First-principles data

Within PBEsol, the (11-20) surface of Au2CuSn3 [P6322] (11.1 Å film) is found to have a work function Φ of 4.39 eV.